formula & space group & functional & density of states within about 0.4 eV of the Fermi level [states/eV per atom] & spin polarisation near the Fermi level [%] & largest spin moment on one atom [μB] \\
\hline
tetragonal TiMnCo2 & P4/mmm & LDA (VWN) & 0.715 & -0.23 & 2.990 \\